First-principles data

Hf (space group P6/mmm) | DFT (PBEsol) | c-axis lattice parameter 3.063 Å | calculated density 13.91 g cm⁻³ | mean interatomic distance between hafnium and its 11 nearest neighbouring atoms 3.122 Å [observed: Hf (hex, P63/mmc): density = 13.1 g/cm³]
HfZrSe2Te2 (space group P2/m), nanosheet, 2 layers | DFT-LDA | WF 5.21 eV
tetrataenite (NiFe), (110)-oriented surface, 7.0 Å film | DFT (PBE) | WF 4.31 eV
TaNbCN (space group Pmm2), neutral C vacancy, 32-atom cell, from the pure elements | r2SCAN meta-GGA | energy of formation 1.71 eV
Th2N2Se (space group I4/mmm), Br_{Se}, 1 in 5 | r2SCAN meta-GGA (remark: doubtful: the moment doesn't fit the electron count, so bands are partly filled on this k-mesh) | total magnetization of the cell 0.875 μ_B | maximum atom-resolved spin moment 0.019 μ_B
rock-salt zirconium mononitride | optB88-vdW (remark: doubtful: it includes the strain energy of another functional's geometry) | formation energy -1.98 eV per atom [observed: formation enthalpy = -365.5 kJ/mol (B1)]
IrCoGe2 (space group P21) | PET-OMat-S (machine-learned potential) | lowest q = 0 optical phonon frequency ν_opt (minus sign if imaginary) 79.78 cm-1
antiperovskite Sr3NSb (space group Pm-3m) | DFT (PBE) | atomic volume 28.4 Å3/atom